First-principles data

* interstitial H in the subsurface of Al/Sc-terminated Al₃Sc(111), H in its lowest-energy position at 2.15–4.3 Å depth, 1.1 atoms nm⁻²: rev-vdW-DF2 perpendicular height of hydrogen measured from the outermost atoms of the clean surface -3.71 Å, H–Al NN distance 1.82 Å, H–Sc NN distance 2.05 Å, AIM atomic charge q_H -0.97 e
* clean α-Al₂O₃(0001) with an adsorbed H atom, areal density of adsorbates: 0.73 nm⁻²: r2SCAN+rVV10 net atoms-in-molecules (Bader) charge on the adsorbate 0.62 e, vacuum level shift upon adsorption 0.44 eV, absolute Hirshfeld spin moment of the adsorbate 0.02 μB
* dissociative electron capture by gaseous SnH(NH₂)₂ to give Sn(NH₂)₂ + H⁻: ωB97M-V//ωB97X-D3(BJ) (remark: not checked against measurements) thermodynamic threshold (T = 0 K) 0.28 eV
* RuCp2 adsorbed on bare θ-TaN(0001), ending in Ta, molecular adsorption, coverage 1.12 nm⁻²: r2SCAN+rVV10 (remark: the program warned about an electronic state; partly dissociated, with a bond stretched by over 18%; the surface is metastable, as it has a lower form) closest bonding distance of adsorbate Ru to surface Ta 2.59 Å, closest bonding distance of adsorbate C to surface Ta 2.25 Å, closest bonding distance of adsorbate H to surface Ta 1.98 Å, largest change in ruthenium-carbon bond length on adsorption 0.801 Å, largest-magnitude change in C-C bond length on adsorption (signed) 0.099 Å, largest change in carbon-hydrogen bond length on adsorption 0.092 Å
* a-In–Ga–Zn–O with cation ratio In:Ga:Zn = 3:1:2, H atom (neighbours Zn at 1.92 Å (which has 5 O), In at 1.97 Å (4 O); nearest O at 2.37 and 2.57 Å) with the most spin in its sphere at interstitial H (charge 0; as H on metal; nearest metals Zn at 1.9 Å, In at 2.0 Å, Ga at 2.6 Å, In at 2.9 Å and Zn at 3.0 Å): r2SCAN meta-GGA (remark: a learned potential made the glass; the structure isn't a minimum in HSE06; this form is never the stable one in HSE06) ¹H isotropic hyperfine coupling constant 662 MHz, principal ¹H hyperfine coupling constant of least magnitude 659 MHz, ¹H hyperfine coupling tensor principal component (intermediate in magnitude) 660 MHz, largest-magnitude principal value of the ¹H hyperfine tensor 665 MHz
* gas-phase reaction CoCp(CO)2 + SiCl(OSiH3)3 → CoCl(CO)2 + Si(OSiH3)3(cyclo[CHCHCHCHCH]), second reactant: a molecular model of a chloride; surface modeled: silica: ωB97X-D3(BJ) length of the first reactant's cobalt–carbon bond undergoing reaction 2.06 Å, Mayer bond order of the first reactant's reacting cobalt–carbon bond 2.08, Hirshfeld charge of Co in the first reactant 0.00 e, Si–Cl interatomic distance for the bond undergoing reaction in the second reactant 2.06 Å, MBO(Si–Cl) for the reacting bond in the second reactant 1.12, Hirshfeld charge q(Si) at the reaction centre of the second reactant 0.57 e
* Co(CO)₃(NO)(ads) → Co(CO)₃(ads) + NO(ads) on CoSi₂(111) (Si termination, O precoverage 2.7 nm⁻²), supercell area of 1.12 nm²: harmonic transition-state theory on RPBE//rev-vdW-DF2 (remark: the surface itself rearranges; DFT didn't follow the whole path) 300 °C reverse rate constant per site at unit coverages, log10(k/s⁻¹) -5.8, log10 of the probability of reaction per impinging gas molecule at 300 °C, provided the layer does not block it -16.4
* a-InGaZnO (In:Ga:Zn = 4:1:1) with one O atom replaced by F, mean across sites: HSE06 hybrid DFT (remark: a learned potential made the glass; not checked against measurements; the sites that gave a value needn't be typical) reaction energy ΔE for V_O (charge 0) + ½F₂ → filled site (charge +1) with EF at the conduction band minimum (negative if favourable) -4.72 eV, reaction energy ΔE for V_O (charge +2) + ½F₂ → filled site (charge +1) with EF at the conduction band minimum (negative if favourable) -3.99 eV
* Ru₂Al₃ (I4/mmm), W on the Al site, Al site, Wyckoff 4e: r2SCAN meta-GGA (remark: not checked against measurements) formation energy relative to the most stable W site in the extreme Ru-rich limit, where a native defect has zero formation energy 0.62 eV, formation energy relative to the most stable W site in the extreme Al-rich limit, where a native defect has zero formation energy 0.62 eV, defect formation energy relative to the lowest-energy W site, with chemical potentials halfway between their extremes 0.62 eV
* Ru(0001), with a quarter layer of O in hcp hollows (2×2), N atom (bonded to 2 C and Ta; one of 5 alike) of intact adsorbed Ta(NMe2)5, coverage 0.99 per nm²: r2SCAN ΔSCF on r2SCAN+rVV10 geometries (remark: not checked against measurements) initial-state part of the N 1s shift (relative to N bonded to 2 C and Ta in gaseous Ta(NMe2)5, 1.44, 1.45 and 2.03 Å from its heavy neighbours, after adding the adsorbate-free surface's work function) 1.95 eV
* the gas-phase reaction Ti(OEt)4 + H2S → Ti(OEt)3(SH) + EtOH: ωB97M-V//PBE0-D3(BJ) (remark: not checked against measurements) ΔH_rxn at 298 K 31.7 kJ/mol, reaction Gibbs energy, ΔrG, at T = 298 K and p = 1 bar 26 kJ/mol, reaction Gibbs energy, ΔrG, at T = 500 K and p = 1 bar 19 kJ/mol, reaction Gibbs energy, ΔrG, at T = 700 K and p = 1 bar 12 kJ/mol
* adsorbed W cluster of size n = 4 on Pt(111), no chemical reaction with the support: r2SCAN+rVV10 (remark: this method missed its lab check; the program warned about an electronic state) energy of the heaped or upright form less the flat-lying form 1.12 eV
* InP (F-43m), coherent twin boundary on (111), a rotation twin, with 2×10²⁰ free holes per cm³: r2SCAN meta-GGA (remark: not checked against measurements) planar fault energy 9.4 mJ/m²
* C_Si defect 2.1 Å beneath the Sc-terminated (010) surface of ScSi, axes c < a < b: BEEF-vdW on rescaled rev-vdW-DF2 geometries (remark: the same calculation in rev-vdW-DF2 missed its lab check on pure metals; reference state: run without spin, though it may be magnetic) E_seg (vs. equivalent site 5.4 Å deep, negative when this site is preferred) 0.04 eV
* α-cristobalite SiO2(101) with 4.9 single silanols per nm², etch step (*O)2Si(OH)2 + H2O(g) + NH3(g) → (*O)Si(OH)3 + *OH + NH3(g) (H2O breaking the Si-O back bond, with NH3 as the proton's relay; once the site has reacted with 1 H2O), 1.63 nm² cell: RPBE//r2SCAN+rVV10 (remark: not checked against measurements) ΔE_ads of the co-adsorbed reactant pair (negative if favorable) -0.69 eV, reaction energy ΔEr (free reactants → free products) 0.28 eV, net energy change from separated reactants to separated products at the best site located 0.15 eV, reaction energy before product desorption (relative to isolated reactants) -0.11 eV
* MgO in the rock-salt structure with Sr occupying 8 of the 16 Mg sites in the cell, P1, one SQS, σij = 0: DD-PBE0 on r2SCAN+rVV10 geometries (remark: not checked against measurements) calculated electronic band gap 5.31 eV